DFT results

## N-substituted 3C-SiC (F-43m, 0.926% of the Si sublattice, dopant concentration 4.5×10²⁰ cm⁻³), ordered neutral dopants, r2SCAN lattice parameters of the pristine host, site symmetry 3m, spin-orbit coupling neglected
r2SCAN meta-GGA results
remark: not checked against measurements
calculated average minority-spin in-gap impurity band energy relative to the VBM: 0.39 eV
calculated lower edge of the spin-down (minority) in-gap impurity band relative to E$_{V}$: 0.35 eV
calculated energy above E$_{v}$ of the top of the minority-spin impurity band in the band gap: 0.46 eV
minority-spin (↓) in-gap IB filling: 100 %
N character of the minority-spin in-gap impurity band: 22 %
weight of the minority-spin in-gap impurity band on the neighbors of N: 23 %

## Mo(s) formation from Mo(C$_{6}$H$_{6}$)$_{2}$(g) and 12 HCOOH(g) with 24 CO(g) and 18 H$_{2}$(g) as by-products
CCSD(T) with measured sublimation enthalpies results
reaction enthalpy at 298 K: 15.56 eV

## perovskite polymorph of GdScO$_{3}$, biaxially strained (001) film, ε = 0%, Pnma structure, a$_{pc}$ ≤ b$_{pc}$, single domain, clamped (constant strain), T = 0 K
r²SCAN+rVV10 with PBEsol's Born charges and ε∞ results
remark: not checked against measurements; functionals give different space groups
secant permittivity along the film normal between ±1 MV/cm: 23.3
out-of-plane polarization change ΔP$_{⊥}$ under an applied field of 1 MV/cm: 1.98 μC/cm2
energy-storage density W at 1 MV/cm normal to the film: 0.99 J/cm³

## fluorinated bixbyite In2O3(111), with 3.4 F per nm², reaction In* + 3 F* + 3 H(Me2amd)(g) → In vacancy + In(Me2amd)3(g) + 3 HF(g) (Me2amd = N,N'-dimethylacetamidinate) at a top In atom (originally bonded to 3 O and 3 F), 1.78 nm² cell
RPBE//r²SCAN+rVV10 results
remark: r2SCAN+rVV10 missed its lab check on which materials etch
energy change of the overall reaction per etched atom: 4.09 eV

## gas-phase reaction ZnCl(NEtMe) → Zn(NEtMe) + Cl
CCSD(T)//PBE0-D3(BJ) results
reaction enthalpy for bond cleavage at 298 K: 452.5 kJ mol⁻¹

## gaseous NMe2Pr, name: N,N-dimethylpropylamine
ωB97M-V without VV10//ωB97X-D3(BJ) results
net dipole moment: 0.54 D
electronic contribution to the mean static polarizability: 11.3 Å³

## baddeleyite-type hafnia, carbon in an interstitial position, net magnetization 1 μB (q = -1), 0 μB (q = -2), metastable geometry for q = -1
HISS results
remark: one charge is never the lowest (negative U); such values missed their lab check
FWHM at 0 K of the luminescence from electron capture by a centre of charge -1: 0.53 eV

## reaction of HCl with Si(OH)$_{3}$(OSiH$_{3}$) in water to give SiH$_{3}$(OH) and SiCl(OH)$_{3}$, 1 mol dm⁻³ in pure water, undissociated forms, no explicit solvent
LC-ωPBE-D3(BJ)/SMD//B3LYP-D4 results
remark: checked against only a few measurements
reaction free energy at 25 °C: 14.6 kJ mol⁻¹

## copper (Fm-3m, #225), Cu-site S at the energy barrier top for 1/6[11-2] shear on (111)
RPBE on r²SCAN geometries results
remark: not checked against measurements
segregation energy at the site closest to the fault plane (negative = bound): -0.154 eV

## gas-phase dissociative ionization e⁻ + SnH2(NMe3) → SnH(NMe3) + H⁺ + 2 e⁻
r²SCAN-D4//ωB97X-D3(BJ) results
remark: not checked against measurements
reaction threshold energy from thermochemistry at 0 K: 16.30 eV

## underdense amorphous InGaZnO$_{4}$ of density 4.75 g/cm³, Ga atom (neighbours O at 1.83, 1.83, 1.84 and 1.86 Å; nearest metal In at 2.98 Å; 3.48 Å from the defect) at interstitial H (charge 0; as H on metal; nearest metals Zn at 1.6 Å, Ga at 3.5 Å, Ga at 4.1 Å, Ga at 4.2 Å and In at 4.4 Å)
LAK on r²SCAN geometries results
remark: a learned potential made the glass; this form is never the stable one in HSE06
N$_{s}$↑ − N$_{s}$↓ in the atom's PAW sphere: -0.002 electrons
spin-up minus spin-down p occupancy of the atom's PAW sphere: -0.002 electrons
atomic d spin population ρ$_{d}$ within the PAW radius: 0.003 electrons

## bilayer of WSSe (Se-W-S from the bottom) on MoSe2 in AbA AcA stacking, stacking listed bottom to top, anions in uppercase, layers strained to a common in-plane lattice constant
HSE06-D3(BJ) on r²SCAN+rVV10 geometries results
remark: not checked against measurements; sensitive to the layer spacing, which this method didn't relax
relative stacking energy (AbA BaB set to zero): 132.43 meV per unit cell

## O vacancy in the vicinity of the a-Al$_{2}$O$_{3}$/a-ZrO$_{2}$ interface, 5.4 Å into the amorphous ZrO2 from interface 1, total charge +1, reaction: H in the O vacancy → the vacancy + H on a nearby anion
r2SCAN meta-GGA results
remark: one path at one site in one model; not checked against measurements
activation energy of the forward reaction: 2.07 eV
reverse reaction barrier: 0.07 eV
energy difference between final and initial states, E$_{f}$ − E$_{i}$: 1.99 eV

## HfF$_{4}$ adsorbate on a clean Cu$_{2}$O(111) substrate, not dissociated, surface concentration 0.81E14 cm-2
HSE06-D3//r²SCAN+rVV10 results
remark: not checked against measurements; distant slab atoms move, so it may depend on the cell's size; the surface is metastable, as it has a lower form
adsorbate binding energy E$_{b}$ (more negative = stronger binding): -2.45 eV

## CaNiN (P42/mmc), r2SCAN structure
LAK results
a-axis ρ₀λ figure of merit in the constant-mean-free-path approximation: 9.38 ×10⁻¹⁶ Ω m²
ρ₀λ product along c (constant mean free path approximation): 367 ×10⁻¹⁶ Ω m²
ρ×λ figure of merit (constant mean free path, from the isotropic average of the conductivity tensor): 13.9 ×10⁻¹⁶ Ω m²

## AlN(0001), with NH2 on three in four of the top Al atoms and NH3 on the rest, reaction MoCl5 → MoCl4(NH)* + Cl* (in which its Mo-Cl bond parts, with what it took from the surface in brackets), 1.00 nm² cell, gas at 10 Pa
transition-state theory on HSE06-D3(BJ)//r²SCAN+rVV10 results
remark: r2SCAN+rVV10 missed its lab check on sticking probabilities; includes a surface proton's move; other bonds change too; the polar slab has an unscreened field; with estimated vibrations
log10(net TOF / s⁻¹) at 150 °C, without competing reactions: -6.0
log10(net TOF / s⁻¹) at 250 °C, without competing reactions: -2.5
log10(net TOF / s⁻¹) at 350 °C, without competing reactions: -2.0
log10(net TOF / s⁻¹) at 450 °C, without competing reactions: -2.0

## NH$_{2}$NH adsorbed on the Rh(111) surface precovered with 11.9 × 10^14 F atoms/cm², cell cross-section 1.01 nm^2
rev-vdW-DF2 results
d(N_ads–Rh_surf), shortest: 1.94 Å
longest N–H bond in the adsorbed species: 1.08 Å
intramolecular N–N bond length of the adsorbed species: 1.25 Å

## 3C-silicon carbide (F-43m, #216), carbon–silicon divacancy, 3C polytype, charge 0, spin 1, about C3v symmetry, nucleus: Si with 4 C at 1.88 to 1.89 Å, 4.67 Å from the atom with the most spin, mean of 6 alike
HSE06 hybrid DFT results
remark: the isotropic part lacks core polarization
isotropic HFCC of ²⁹Si: -1.77 MHz
axial component b of the ²⁹Si hyperfine tensor (A∥ = a + 2b): -0.45 MHz

## splitting of CCH$_{2}$CH$_{2}$CCCHCHC* into CCH$_{2}$CH$_{2}$C* and CCHCHC* on the (111) face of iridium with preadsorbed oxygen at 5.8 × 10¹⁴ cm⁻², cell cross-section 1.03 nm^2
harmonic transition-state theory on r²SCAN+rVV10//rev-vdW-DF2 results
remark: the same calculation in rev-vdW-DF2 missed its lab check on clean surfaces' barriers; the barrier may be too high, as the path starts above the reactants' lowest state; the layer rearranges into a higher form than its reference, and a lower one may exist
log10 of the reverse rate constant in s⁻¹ at 300 °C, per site at unit coverages: -2.9

## oxygen-vacancy–nitrogen complex near the interface of an amorphous HfO$_{2}$ film on amorphous In$_{3}$GaZn$_{2}$O$_{8}$, 0.5 Å into the a-In$_{3}$GaZn$_{2}$O$_{8}$ from interface 2
HISS results
remark: one site in one model; the defect moves or rebonds away from this site; a lower structure may be missing; includes a wider rearrangement of the stack; not checked against measurements
reaction energy for defect passivation using N$_{2}$ molecules as source or sink of atoms, Fermi level at the middle of the amorphous In$_{3}$GaZn$_{2}$O$_{8}$ band gap (exothermic negative): 3.18 eV
energy change on passivation from NH$_{3}$, evolving 3/2 H$_{2}$, with the Fermi level at midgap of amorphous In$_{3}$GaZn$_{2}$O$_{8}$ (exothermic < 0): 4.40 eV

## bare (-111) surface of monoclinic ZrO$_{2}$, reaction Zr(Me2amd)* + H(Me2amd)(g) → Zr(Me2amd)2* + H* (on O) (Me2amd = N,N'-dimethylacetamidinate) at a top Zr atom (originally bonded to 6 O), 1.33 nm^2 surface supercell
HSE06-D3(BJ)//r²SCAN+rVV10 results
remark: not checked against measurements; a state may be metastable
energy of reaction for ligand uptake: -0.97 eV

## third transition state in the aqueous cleavage of the Si-N bond of Si(NH2)3-NH2 (a cluster model of silicon nitride) by HF with H3PO4, 3 further explicit waters, etchant at 1 mol/L, its parts already together, associative path; at this point: Si-O forms and H transfer
B3LYP-D4/C-PCM results
Si–N(leaving group) distance: 1.889 Å
modulus of the imaginary frequency ω$_{i}$: 102 cm-1
internuclear distance of the nascent Si–O bond: 2.883 Å
angle of the bond being formed to the leaving-group bond: 81 degrees

## RuAl (Pm-3m), step along [1-10] on the (110) surface, unreconstructed, one layer high, from the vicinal (4 4 -1) surface with terraces 11.9 Å wide, second lowest-energy edge termination in PBEsol at midway chemical potentials, whose least coordinated atom is Ru with 7 neighbours, with 0.5 fewer Al atoms per period than the crystal and its terraces would have
RPBE on rescaled PBEsol geometries results
remark: the same calculation in r2SCAN+rVV10 missed its lab check
ledge energy per edge period with μ at the mean of its pure-element bounds: 1412 meV
step line energy at the midpoint of the chemical potential range bounded by the pure elements: 330.6 meV/Å
E$_{step}$ per period (Ru-rich, μ_Ru = μ of pure Ru): 1098 meV
E$_{step}$ per period (Al-rich, μ_Al = μ of pure Al): 1727 meV

## Ba-doped polar orthorhombic HfO$_{2}$ (Pca2₁) with Ba on 3.12% of cation sites and charge-compensating vacancies on 1.56% of O sites, (001) film, biaxial strain ε = 0%, one Hf$_{31}$BaO$_{63}$ quasirandom cell, lowest-lying unconstrained +P to −P path found, 32 f.u.
r²SCAN+rVV10 results
V‡ per cation site: 33.45 Å³
calculated E$_{g}$ (at the transition state): 4.47 eV